r2SCAN+rVV10 run on Ce₃Au₃Sb₄ (#220) finished: mean Bader atomic volume of cerium = 21.3 Å³, mean Bader atomic volume of gold = 24.5 Å³, mean Bader atomic volume of antimony = 29.7 Å³
r²SCAN run on CsInF₄·2H₂O (#15) finished: stiffness matrix element C44 = 7.9 GPa, stiffness matrix element C55 = 14.1 GPa, stiffness matrix element C66 = 13.6 GPa, stiffness matrix element C15 = 2.2 GPa, stiffness matrix element C25 = 1.8 GPa, stiffness matrix element C35 = 0.7 GPa
r2SCAN+rVV10 run on TlAl₂Br₈ (#12) finished: modulus of the Tl atomic spin moment with SO coupling = 0.18 μ_B, spin contribution to the total magnetic moment with SOC = 0.71 μB per formula unit
r²SCAN run on Zr₄GaN₂ (#63) finished: shear modulus G = 99.9 GPa, Young's modulus = 252 GPa, ν = 0.26, crystal density = 7.01 g/cm3, B = 176 GPa, universal anisotropy = 0.27
r²SCAN run on SrMnNiGe2 (I-4m2) finished: compression modulus = 73 GPa
r²SCAN run on plutonium diboride (#191) finished: modulus of the Pu atomic spin moment with SO coupling = 3.90 μ_B
r²SCAN run on Rb₂K₃IrO₆ (#12) finished: band gap pressure coefficient = -5.9 meV/GPa, theoretical volume deformation potential of the band gap aV = 0.21 eV, theoretical dE_g^dir/d ln V = 0.17 eV, logarithmic derivative of the magnetic moment with respect to volume = 0.08, B = 35.6 GPa
r²SCAN run on La₃Ni₃Ir (#63) finished: La 5d orbital occupancy per atom = 2.4, centroid of the occupied La 5d PDOS (EF = 0) = -2.26 eV, La 4f orbital occupancy per atom = 0.2, centroid of the occupied La 4f PDOS (EF = 0) = -1.76 eV, Ni 3d orbital occupancy per atom = 8.8, centroid of the occupied Ni 3d PDOS (EF = 0) = -1.83 eV
r²SCAN run on Na₂ErYS₄ (#10) finished: VB1–VB2 splitting = 0.00 eV
r2SCAN+rVV10 run on BSeCl (#12) finished: electron density-of-states effective mass = 2.4 m_e, electron effective density of states (Nc) at 300 K = 9.5e+19 cm^-3, energy offset of the second conduction band from the first = 0.66 eV, hole mass = 1.1 m_e, hole density-of-states effective mass = 3.2 m_e, NV (300 K) = 1.4e+20 cm^-3
r²SCAN run on Co3Ge (Pm-3m) finished: main component Vzz of the EFG tensor at Co = 2.11 ×10²¹ V/m², Co quadrupolar asymmetry parameter ηQ = 0.00, Co quadrupolar coupling constant CQ (absolute value) = 21.4 MHz, maximum cobalt nuclear quadrupole resonance (NQR) frequency = 4.59 MHz, main component Vzz of the EFG tensor at Ge = 0.00 ×10²¹ V/m²
r2SCAN+U run on NaCaMnO₄ (#63) finished: net magnetization = 0.00 μB/atom
r2SCAN+rVV10 run on C₈H₁₂O₂S (#4) finished: me* = 4.50 m_e
r2SCAN+U run on Sr₂NiSbO₆ (#12) finished: crystal density = 6.15 g/cm3
r2SCAN+rVV10 run on KCdAsBr₆ (#149) finished: electron density-of-states effective mass = 2.1 m_e, electron effective density of states (Nc) at 300 K = 7.8e+19 cm^-3, energy offset of the second conduction band from the first = 0.27 eV, hole mass = 7.7 m_e, hole density-of-states effective mass = 14 m_e, NV (300 K) = 1.3e+21 cm^-3
r²SCAN run on Mg3Zn9Ga2 (Immm) finished: Re(ε) at 633 nm = -25, ε″(633 nm) = 29
r²SCAN run on SrNi₃Sn₂ (#194) finished: g(EF) = 0.48 per eV per atom
r²SCAN run on TaCuSi (#74) finished: DOS at EF with SOC = 0.10 per eV per atom, spin-orbit-corrected cohesive energy E_coh = 5.75 eV atom⁻¹
r²SCAN run on Y₂RhGeSi (#12) finished: stiffness matrix element C46 = -2.1 GPa
r²SCAN run on Rh₂Sb (#62) finished: shear modulus G = 54.6 GPa, Young's modulus = 149 GPa, ν = 0.36, crystal density = 11.3 g/cm3, B = 177 GPa, universal anisotropy = 0.35
r²SCAN run on SrNpO2(SeO3)2 (P-1) finished: enthalpy of formation = -2.08 eV atom⁻¹
r2SCAN shifted to the HSE06 gap run on Sr₂O(CN₂) (#166) finished: direct absorption onset at α = 1 μm⁻¹ = 5.08 eV, theoretical optical absorption onset relative to Eg = 0.17 eV, direct absorption onset at α = 10 μm⁻¹ = 5.42 eV, absorption coefficient at 589 nm from direct transitions = 0.00 per μm, ideal PCE at 0.5 μm absorber thickness (direct transitions only) = 0.0 %
r²SCAN run on Pd₂ZnAl₈ (#12) finished: ρ × λ (worst axis) = 22.6 ×10⁻¹⁶ Ω m²
r2SCAN+rVV10 run on AuSn₅Sb₄ (#139) (remark: metallic, and in good metals electrons carry most of the heat) finished: B/G ratio = 2.60, P-wave velocity VP = 3.50 km/s, shear sound velocity = 1.77 km/s, average sound velocity = 1.98 km/s, Debye temperature = 196 K, κL,min = 0.43 W m⁻¹ K⁻¹